First-principles data

formula, case, method, remark, result
non-polar Pbcn phase of HfO2 with 3.12% of the cations replaced by In and 3.12% by Nb, "zero external stress, random alloy modelled by one Hf30InNbO64 SQS", r²SCAN+rVV10, -, ECN of In 5.9; mean bond distance of In to its bonded neighbours 2.150 angstrom; ECN of Hf 5.8; mean bond distance of Hf to its bonded neighbours 2.080 angstrom; ECN of Nb 5.7; mean bond distance of Nb to its bonded neighbours 1.986 angstrom
t-phase ZrO2 (P42/nmc) with 12.5% In (cation-site basis) and 3.12% compensating O vacancies (O-site basis), "zero external stress, random alloy modelled by one Zr28In4O62 SQS", r²SCAN+rVV10, -, ECN of In 6.2; mean bond distance of In to its bonded neighbours 2.194 angstrom; ECN of Zr 6.7; mean bond distance of Zr to its bonded neighbours 2.156 angstrom; ECN of O 3.4; mean bond distance of O to its bonded neighbours 2.159 angstrom
"indium-doped ZrO2, monoclinic P21/c polymorph, 6.25% cation-site substitution, 1.56% of O sites vacant as compensation", "film constrained in plane to the (001) net of the polar phase, biaxially strained by -2%, own lowest-energy orientation, alloy modeled by one Zr30In2O63 SQS", r²SCAN+rVV10, -, ECN of In 5.9; mean bond distance of In to its bonded neighbours 2.151 angstrom; ECN of Zr 6.6; mean bond distance of Zr to its bonded neighbours 2.121 angstrom; ECN of O 3.4; mean bond distance of O to its bonded neighbours 2.122 angstrom
monoclinic (P21/c) HfO2 with In on 6.25% of the cation sites and Nb on 6.25% of the cation sites, "stress-free, one quasi-random Hf28In2Nb2O64 cell", r²SCAN+rVV10, -, ECN of In 6.5; mean bond distance of In to its bonded neighbours 2.186 angstrom; ECN of Hf 6.7; mean bond distance of Hf to its bonded neighbours 2.125 angstrom; ECN of Nb 6.5; mean bond distance of Nb to its bonded neighbours 2.043 angstrom
anatase TiO2 co-doped with 1 In and 1 Sb on Ti sites per 8 formula units, "stress-free P1 structure, lowest-energy arrangement identified", r²SCAN+rVV10, not checked against measurements, ECoN(In) 5.9; largest deviation of In from its ideal lattice site 0.04 angstrom; average Sb–ligand bond length 1.974 angstrom; shortest Sb–X bond (X = any bonded atom) 1.958 angstrom; ECoN(Sb) 6; largest deviation of Sb from its ideal lattice site 0.06 angstrom
In-doped polar orthorhombic HfO2 (Pca2₁) with In on 6.25% of cation sites and charge-compensating vacancies on 1.56% of O sites, "zero external stress, random alloy modelled by one Hf30In2O63 SQS", r²SCAN+rVV10, -, ECN of In 6.1; mean bond distance of In to its bonded neighbours 2.180 angstrom; ECN of Hf 6.7; mean bond distance of Hf to its bonded neighbours 2.129 angstrom; ECN of O 3.4; mean bond distance of O to its bonded neighbours 2.131 angstrom
"indium-doped Hf0.5Zr0.5O2, monoclinic P21/c polymorph, 12.5% cation-site substitution, 3.12% of O sites vacant as compensation", "zero external stress, random alloy modelled by one Hf14Zr14In4O62 SQS", r²SCAN+rVV10, -, ECN of In 5.9; mean bond distance of In to its bonded neighbours 2.169 angstrom; ECN of Hf 6.5; mean bond distance of Hf to its bonded neighbours 2.118 angstrom; ECN of Zr 6.6; mean bond distance of Zr to its bonded neighbours 2.138 angstrom
tetragonal (P42/nmc) HfO2 with In on 12.5% of the cation sites and Nb on 12.5% of the cation sites, "stress-free, one quasi-random Hf24In4Nb4O64 cell", r²SCAN+rVV10, "the tetragonal cell is distorted, and is tetragonal only on average", ECN of In 5.8; mean bond distance of In to its bonded neighbours 2.163 angstrom; ECN of Hf 6.4; mean bond distance of Hf to its bonded neighbours 2.126 angstrom; ECN of Nb 5.1; mean bond distance of Nb to its bonded neighbours 1.961 angstrom